DFT results

Sc3Sn [P63/mmc] by r2SCAN → crystal density 4.62 g/cm³, E_compound − E_competing phases -8 meV per atom, cohesive energy E_c 4.35 eV atom⁻¹, total DOS at the Fermi energy 0.49 per eV per atom
Na3BP2 [P21/c] by r2SCAN → crystal density 1.72 g/cm³, E_compound − E_competing phases 6 meV per atom, cohesive energy E_c 3.17 eV atom⁻¹ [experiment: density = 1.696 g/cm³ (monoclinic, single crystal, X-ray density)]
CoSb3 [Im-3] by r2SCAN → crystal density 7.59 g/cm³, E_compound − E_competing phases -74 meV per atom, cohesive energy E_c 3.23 eV atom⁻¹ [experiment: density = 7.64 g/cm³ (skutterudite, 298 K, X-ray density)]
AgCuCdSnSe4 [I-4] by r²SCAN+rVV10 → crystal density 5.78 g/cm³, E_compound − E_competing phases 24 meV per atom, cohesive energy E_c 3.26 eV atom⁻¹
Li2Ti4O9 [P-3c1] by r2SCAN → crystal density 3.85 g/cm³, E_compound − E_competing phases 5 meV per atom, cohesive energy E_c 6.30 eV atom⁻¹
Nb2Fe3Al [P63/mmc] by r2SCAN → crystal density 7.60 g/cm³, E_compound − E_competing phases -30 meV per atom, cohesive energy E_c 5.27 eV atom⁻¹, total DOS at the Fermi energy 0.84 per eV per atom
Ag2CuAsS4 [I-4] by r²SCAN+rVV10 → crystal density 4.85 g/cm³, E_compound − E_competing phases 22 meV per atom, cohesive energy E_c 3.41 eV atom⁻¹
Sc4ZnGa3 [R-3m] by r2SCAN → crystal density 5.09 g/cm³, E_compound − E_competing phases 31 meV per atom, cohesive energy E_c 3.86 eV atom⁻¹, total DOS at the Fermi energy 0.45 per eV per atom